Simulation summary

Q: What does transition-state theory on PBEsol with r²SCAN+rVV10's prefactor give for one Pt adatom at the triangular-microfaceted B step of the Ag(111) surface (remark: the same calculation in r2SCAN+rVV10 missed its lab check on barriers; the adatom is metastable, as it's lower once it enters or rearranges the surface)?
A: The interlayer mass-transport rate per path, hopping mechanism, downward, at 25 °C is 0.0044 s⁻¹, the interlayer mass-transport rate per path, hopping mechanism, downward, at 100 °C is 3.7 s⁻¹, the interlayer mass-transport rate per path, hopping mechanism, downward, at 250 °C is 8100 s⁻¹ and the interlayer mass-transport rate per path, hopping mechanism, downward, at 400 °C is 570000 s⁻¹.

Q: What does LAK on r²SCAN geometries give for an In atom (bonded to 5 O and 1 H; to 5 O without the defect; 2.17 Å from the defect) at interstitial H (charge -1; as H on metal; nearest metals In at 1.8 Å, In at 2.2 Å, Zn at 2.4 Å, Ga at 3.1 Å and Ga at 3.3 Å) in amorphous InGaZnO4 (remark: such values missed their lab check, which had only other elements; a learned potential made the glass; usually not the lowest form at this charge; includes a lasting rearrangement of the glass)?
A: The ¹¹⁵In nuclear quadrupole coupling constant (C_Q) is 218 MHz.

Task: estimate the DFT (r2SCAN) result for a beryllium-for-aluminum substitution (BeAl) in Al1 N1 Ti2 (space group P63/mmc) (remark: not checked against measurements).
Answer: solution energy of Be relative to bulk Be and bulk Al 1.29 eV

Q: What does PBEsol ΔSCF on r²SCAN+rVV10 geometries give for a C atom (bonded to 2 O and C, and to O of the surface) of intact adsorbed EtCOOH on clean monoclinic HfO2(-111) surface (coverage 0.76 × 10¹⁴ cm⁻²) (remark: not checked against measurements; at best metastable, as a reacted form is lower; a bond of the surface opens)?
A: The C 1s XPS binding-energy shift relative to C bonded to 2 O and C in propionic acid vapor is -0.66 eV.

Task: estimate the LAK on r²SCAN geometries result for an In atom (bonded to 5 O; 3.16 Å from the defect) at interstitial H (charge -1; as H on metal; nearest metals Zn at 1.7 Å, In at 1.9 Å, Zn at 2.6 Å, In at 3.2 Å and In at 3.3 Å) in amorphous InGaZnO_x (In/Ga/Zn molar ratio 5/1/3) (remark: such values missed their lab check, which had only other elements; a learned potential made the glass; usually not the lowest form at this charge; includes a lasting rearrangement of the glass).
Answer: ¹¹⁵In nuclear quadrupole coupling constant (C_Q) -240 MHz

Task: estimate the DFT (r2SCAN) result for B on Ga's site in α-Ga2O3 (space group R-3c) (charge +4, B relaxed off the site).
Answer: boron–oxygen separation for the 6th closest O in the combined coordination environment of B and its unrelaxed site 2.49 Å

Q: What does DFT (r2SCAN) give for a tin–oxygen defect pair (SnIn–OP) in cubic InP (space group F-43m) (charge 0, C3v symmetry, local vibrational mode: the highest of 2, 2-fold degenerate)?
A: The ν_harm(¹⁸O) − ν_harm(¹⁶O) for isotopic substitution of the defect O is -21.7 cm-1.

Task: estimate the HSE06 (partly with r²SCAN force constants) + T-matrix and Boltzmann transport result for interstitial Cr in 4H-SiC (space group P63mc) (4H polytype, charge +1, 1 unpaired electron, no free-carrier scattering, averaged over directions) (remark: the same calculation in r2SCAN missed its lab check on dopants that give free carriers; the defect's scattering is probably a little low; leaves out scattering by the defect's spin or reorientation).
Answer: number density of defects degrading the 300 K lattice thermal conductivity by 10% 7.5e+18 cm^-3 and number density of defects degrading the 300 K lattice thermal conductivity by 50% 1.1e+20 cm^-3